Simulation summary

Ni2ZnGe in Fm-3m
functional: GGA-PBEsol
near-Fermi-level density of states (DOS, window half-width ≈ 0.2 eV): 0.475 states/eV per atom
average Fermi velocity: 6.385 10⁵ m/s
shear modulus (VRH average): 40.57 GPa
aggregate Young's modulus Y (VRH): 113.0 GPa
C<sub>11</sub>: 192.1 GPa
C<sub>12</sub>: 166.6 GPa

AlCuTi<sub>2</sub> in Cmmm, 2 GPa
functional: GGA-PBEsol
near-Fermi-level density of states (DOS, window half-width ≈ 0.2 eV): 1.028 states/eV per atom
average Fermi velocity: 3.053 10⁵ m/s